Simulation summary

- surface reaction CHCO_ads → CH_ads + CO_ads over Ni(111): r2SCAN+rVV10//rev-vdW-DF2 (remark: not checked against measurements) reaction energy (each species adsorbed separately) -0.58 eV
- CH3CH(a) → CH3(a) + CH(a) at the Al-terminated RuAl(100) surface: RPBE//rev-vdW-DF2 (remark: not checked against measurements) reaction energy (each species adsorbed separately) 0.15 eV
- surface reaction WO(OH)Cl2_ads → WO2Cl2_ads + H_ads on single-crystal W(110): rev-vdW-DF2 (remark: this method puts whole depositions too far uphill; a pose with a barely broken bond is lower) reaction energy (each species adsorbed separately) -0.72 eV
- *CH2 → *CH + *H on TaSi2(10-12) (Si-terminated): r2SCAN+rVV10//rev-vdW-DF2 (remark: not checked against measurements; the surface itself rearranges) reaction energy (each species adsorbed separately) -0.25 eV
- pristine tetragonal SrTiO3(001) with SrO termination, etch step HCl(g) → Cl (on 2 Sr) + H (on 1 O) (HCl splitting its H-Cl bond, starting over Sr and O), 1.21 nm² slab cell: rev-vdW-DF2//r2SCAN+rVV10 (remark: not checked against measurements) reaction energy (from the separated reactants to the product) -2.48 eV
- reaction cyclo[CH2CH2CH2CHCHCH]* → chd* + H* on N/Ti-terminated TiN(100), chd: 1,3-cyclohexadiene: r2SCAN+rVV10//rev-vdW-DF2 (remark: not checked against measurements) reaction energy (each species adsorbed separately) 1.14 eV
- Cu(111)-mediated cleavage BHN(C(CH3)(NCH(CH3)2))(CH(CH3)2)_ads → iPr-amd_ads + BH_ads, iPr-amd: N,N'-diisopropylacetamidinate: RPBE//rev-vdW-DF2 (remark: not checked against measurements) reaction energy (each species adsorbed separately) 1.11 eV
- GaN(10-10), with one OH on each top Ga and one H on each top N, etch step *NH + HBr(g) → Br (held as an anion, near the surface but with no covalent bond to it) + *NH-H (HBr splitting its H-Br bond), 0.99 nm² cell: HSE06-D3(BJ)//r2SCAN+rVV10 (remark: not checked against measurements; other bonds change too) reaction energy (from the separated reactants to the product) -1.19 eV